Q: What does LDA give for SnMoSe<sub>4</sub> (tin molybdenum selenide) (space group P-6m2)?
A: The electronic density of states near the Fermi level (within about 0.2 eV) is 0.340 states/eV per atom.

Task: estimate the optB88-vdW result for filled skutterudite LaRu<sub>4</sub>P<sub>12</sub> (-0.5% biaxial strain parallel to (001)).
Answer: strain energy 0.793 meV per atom and mean in-plane stress (negative in compression) -1.635 GPa

Q: What does r2SCAN+rVV10 give for Cr<sub>2</sub>OSeI<sub>2</sub> (space group Pmm2) (cell parameters taken from Cr<sub>2</sub>OSI<sub>2</sub>)?
A: The max. atomic spin moment m<sub>s</sub> is 3.171 μB.

Q: What does PBEsol+U give for Pb<sub>2</sub>SnTiO<sub>6</sub> (lead tin titanium oxide) (space group Fm-3m) (-2.25% biaxial strain parallel to (001))?
A: The hole effective mass (harmonic mean over directions) is 0.466 m_0, the strain energy is 14.11 meV per atom and the mean in-plane stress (negative in compression) is -8.230 GPa.

Q: What does PBEsol give for SiSn (space group P-3m1)?
A: The density ρ is 4.605 g/cm³, the average nearest-neighbour interatomic distance is 2.533 angstrom, the lattice parameter a is 4.150 angstrom, the length of lattice vector c is 7.099 angstrom and the average Sn-site bond length (4 nearest neighbors) is 2.691 angstrom.

Q: What does SevenNet-0 (machine-learned potential) give for Ba<sub>2</sub>TiRuO<sub>6</sub> (barium titanium ruthenium oxide) (space group Fm-3m)?
A: The volume is 13.2 A^3/atom.

Task: estimate the MACE-MPA-0 (machine-learned potential) result for Ni<sub>7</sub>Au intermetallic (space group Fm-3m) (remark: without LO-TO splitting).
Answer: highest optical phonon frequency at Γ 278 cm⁻¹

Q: What does LDA give for Ba<sub>3</sub>Bi<sub>2</sub>O<sub>6</sub> (barium bismuth oxide) (space group I4/mmm)?
A: The calculated bandgap is 0.28 eV.